Computed values

crystal, system, functional, remark, "Zn 1s binding energy shift in the initial-state approximation, relative to the Zn mean in the pristine film [eV]", "Zn 1s BE shift (initial state only, same atom, defective minus pristine) [eV]"
amorphous In-Zn oxide (In:Zn = 1:5), "Zn atom (bonded to 4 O; 3.66 Å from the defect) at an O vacancy (charge +2; the missing O was bonded to 2 In and 2 Zn; nearest metals In at 2.4 Å, In at 2.5 Å, Zn at 2.6 Å, Zn at 2.6 Å and Zn at 3.4 Å)", r2SCAN, "not checked against measurements; a learned potential made the glass; without the cell's charged background, about 0.2 eV higher per unit of positive charge; with the core hole its sign may differ", -0.17, 0.02
amorphous Ga-Zn mixed oxide with a molar Ga-to-Zn ratio of 1:1, "Zn atom (bonded to 3 O; 3.78 Å from the defect) at an O vacancy (charge +2; the missing O was bonded to 3 Ga; nearest metals Ga at 1.8 Å, Ga at 2.2 Å, Ga at 2.5 Å, Zn at 2.9 Å and Zn at 3.8 Å)", r2SCAN, "not checked against measurements; a learned potential made the glass; includes a lasting rearrangement of the glass; without the cell's charged background, about 0.2 eV higher per unit of positive charge; with the core hole its sign may differ", 0.09, -0.37
amorphous Ga-Zn mixed oxide with a molar Ga-to-Zn ratio of 1:5, "Zn atom (bonded to 4 O; 2.78 Å from the defect) at interstitial H (charge -1; as H on metal; nearest metals Zn at 1.8 Å, Zn at 1.8 Å, Zn at 2.6 Å, Zn at 2.8 Å and Zn at 2.8 Å)", r2SCAN, "not checked against measurements; a learned potential made the glass; usually not the lowest form at this charge; without the cell's charged background, about 0.2 eV higher per unit of positive charge; with the core hole its sign may differ", -0.56, -0.10
amorphous In-Ga-Zn-O (In:Ga:Zn = 2:1:3), "Zn atom (bonded to 4 O; to 5 O without the defect; 2.10 Å from the defect) at an O vacancy (charge +2; the missing O was bonded to 1 In, 1 Ga and 2 Zn; nearest metals Zn at 2.1 Å, Zn at 2.3 Å, In at 2.4 Å, Ga at 2.4 Å and Zn at 3.3 Å)", r2SCAN, "not checked against measurements; a learned potential made the glass; without the cell's charged background, about 0.2 eV higher per unit of positive charge; with the core hole its sign may differ", 0.50, 0.85